We ran HSE06 on r2SCAN geometries on an O atom (bonded to 4 In; 3.45 Å from the defect) at an O vacancy (charge +2; the missing O was bonded to 3 In; nearest metals In at 1.9 Å, In at 2.0 Å, In at 2.2 Å, In at 3.7 Å and In at 3.9 Å) in amorphous ternary oxide containing indium and zinc in a mole ratio of 5 to 1 (remark: such values missed their lab check; a learned potential made the glass) and found that its C_Q(¹⁷O) is 2.76 MHz.

We ran LAK on r2SCAN geometries on an O atom (bonded to 4 Zn; 3.18 Å from the defect) at an O vacancy with one H 3.9 Å away (charge -1; as H on metal; the missing O was bonded to 1 In and 3 Zn; the metals nearest to the vacant site are Zn at 1.5 Å, Zn at 1.7 Å, Zn at 1.8 Å, Zn at 2.6 Å and Zn at 2.9 Å) in amorphous ternary oxide containing indium and zinc in a mole ratio of 1 to 3 (remark: such values missed their lab check; a learned potential made the glass; metals trap two of the electrons, and in HSE06 such forms are almost never as stable as charge +1) and found that its C_Q(¹⁷O) is 2.09 MHz.

We ran LAK on r2SCAN geometries on an O atom (bonded to 2 In and 1 Ga at 1.91 to 2.12 Å) in a-InGaZnO (In:Ga:Zn = 3:2:1) (defect-free, melt-quenched sample 3) (remark: such values missed their lab check; a learned potential made the glass) and found that its C_Q(¹⁷O) is 3.00 MHz.

When an O atom (bonded to 3 In and 1 Ga at 1.94 to 2.26 Å) in amorphous ternary oxide containing indium and gallium in a mole ratio of 3 to 1 (defect-free, melt-quenched sample 8) is calculated with LAK on r2SCAN geometries (remark: such values missed their lab check; a learned potential made the glass), the C_Q(¹⁷O) is 1.81 MHz.

When an O atom (bonded to 3 In and 1 Ga; 2.95 Å from the defect) at an O vacancy (charge +2; the missing O was bonded to 3 In and 1 Ga; nearest metals Ga at 2.2 Å, In at 2.3 Å, In at 2.8 Å and Ga at 3.9 Å) in amorphous In-Ga-Zn oxide (In:Ga:Zn = 10:1:1) is calculated with LAK on r2SCAN geometries (remark: such values missed their lab check; a learned potential made the glass; includes a lasting rearrangement of the glass), the C_Q(¹⁷O) is -1.85 MHz.

When an O atom (bonded to 2 In and 1 Zn; to 2 In and 2 Zn without the defect; 1.69 Å from the defect) at interstitial H (charge +1; as a hydroxyl; nearest metals Zn at 2.5 Å, In at 2.6 Å, In at 2.7 Å, In at 3.1 Å and Zn at 3.1 Å) in amorphous ternary oxide containing indium and zinc in a mole ratio of 2 to 1 is calculated with LAK on r2SCAN geometries (remark: such values missed their lab check; a learned potential made the glass; includes a lasting rearrangement of the glass), the C_Q(¹⁷O) is -3.02 MHz.

When an O atom (bonded to 3 Ga; 2.92 Å from the defect) at an O vacancy (charge +2; the missing O was bonded to 1 In and 3 Ga; nearest metals In at 2.0 Å, Ga at 2.3 Å, Ga at 2.3 Å, Ga at 2.6 Å and Ga at 3.4 Å) in a-InGaZnO (In:Ga:Zn = 1:2:1) is calculated with HSE06 on r2SCAN geometries (remark: such values missed their lab check; a learned potential made the glass; includes a lasting rearrangement of the glass), the C_Q(¹⁷O) is 6.00 MHz.

We ran HSE06 on r2SCAN geometries on an O atom (bonded to 1 In and 2 Ga; 2.88 Å from the defect) at interstitial H (charge -1; as a hydroxyl; nearest metals Ga at 2.3 Å, In at 2.6 Å, In at 2.7 Å, Ga at 2.7 Å and Ga at 2.7 Å) in amorphous ternary oxide containing indium and gallium in a mole ratio of 1 to 1 (remark: such values missed their lab check; a learned potential made the glass; metals trap two of the electrons, and in HSE06 such forms are almost never as stable as charge +1; includes a lasting rearrangement of the glass) and found that its C_Q(¹⁷O) is 6.23 MHz.

We ran LAK on r2SCAN geometries on an O atom (bonded to 3 Ga; 3.02 Å from the defect) at an O vacancy holding one H (charge -1; as H on metal; the missing O was bonded to 2 Ga and 1 Zn; nearest metals Ga at 1.6 Å, Ga at 1.6 Å, Zn at 2.3 Å, Ga at 2.9 Å and Ga at 3.1 Å) in amorphous Ga-Zn oxide (Ga:Zn = 5:1) (remark: such values missed their lab check; a learned potential made the glass; metals trap two of the electrons) and found that its C_Q(¹⁷O) is 5.73 MHz.

When an O atom (bonded to 1 Ga and 2 Zn; to 1 Ga and 3 Zn without the defect; 2.89 Å from the defect) at an O vacancy holding one H (charge +1; as H on metal; the missing O was bonded to 3 Ga; nearest metals Ga at 1.8 Å, Ga at 1.9 Å, Ga at 2.5 Å, Zn at 3.4 Å and Zn at 3.6 Å) in amorphous ternary oxide containing gallium and zinc in a mole ratio of 1 to 2 is calculated with r²SCAN (remark: such values missed their lab check; a learned potential made the glass; includes a lasting rearrangement of the glass), the C_Q(¹⁷O) is 5.76 MHz and the EFG asymmetry parameter η is 0.29.

When an O atom (bonded to 2 In and 1 Ga; 3.96 Å from the defect) at interstitial H (charge +1; as a hydroxyl; nearest metals Zn at 2.3 Å, Zn at 2.5 Å, Zn at 2.8 Å, Ga at 3.1 Å and Zn at 3.1 Å) in amorphous In-Ga-Zn oxide (In:Ga:Zn = 3:1:2) is calculated with r²SCAN (remark: such values missed their lab check; a learned potential made the glass), the C_Q(¹⁷O) is 4.75 MHz and the EFG asymmetry parameter η is 0.17.

We ran r2SCAN with semicore states on an O atom (bonded to 1 In and 2 Ga at 1.83 to 2.18 Å) (the higher in coupling of 2 such) in amorphous In-Ga-Zn oxide (In:Ga:Zn = 2:3:1) (defect-free, quenched sample 7) (remark: such values missed their lab check; a learned potential made the glass) and found that its C_Q(¹⁷O) is 3.96 MHz.